Within HSE06 ΔSCF on r2SCAN+rVV10 geometries, a surface Si atom (bonded to 3 N, and to F of the adsorbate; 0.4 Å below the adsorbate-free surface's top heavy atom) beside intact adsorbed hexafluorobutadiene on bare β-Si3N4(0001) (coverage 0.67 per nm²) (remark: its lab check passed, but had no case like this; the surface is metastable, as it has a lower form; at best metastable, as a reacted form is lower) is found to have a Si 2p3/2 BE (vs. E_vac of the adsorbate-free surface, one-point calibration to experiment) of 109.03 eV and a ΔEB(Si 2p3/2) relative to the substrate line of 2.22 eV.

A surface Si atom (bonded to 3 Si, and to Cl and W of the adsorbate; 0.6 Å below the adsorbate-free surface's top heavy atom; one of 2 alike) beside reacted WCl5 (split into Cl3W (on Si) and 2 × Cl (on Si)) on bare Si(100) in the p(2×2) buckled-dimer reconstruction (coverage 0.85 per nm²) was studied in PBEsol ΔSCF on r2SCAN+rVV10 geometries (remark: its lab check passed, but had no case like this; other products may be lower), where its Si 2p3/2 BE (vs. E_vac of the adsorbate-free surface, one-point calibration to experiment) equals 105.15 eV and its ΔEB(Si 2p3/2) relative to the substrate line equals 0.81 eV.